Calculated properties

Formula  System  Functional  Remark  Minimum Hf–F bond length [Å]  Maximum Hf–F bond length [Å]  Minimum Hf–O bond length [Å]  Maximum Hf–O bond length [Å]
fluorinated monoclinic HfO2(-111) with a surface F density of 18.3 × 10¹⁴ cm⁻²  surface Hf atom (bonded to 4 F and 4 O; 2.2 Å below the adsorbate-free surface's top heavy atom) beside intact adsorbed HNMe2, coverage 0.76 × 10¹⁴ cm⁻²  r2SCAN+rVV10  the surface is metastable, as it has a lower form; a bond of the surface opens  1.89  2.23  2.11  2.37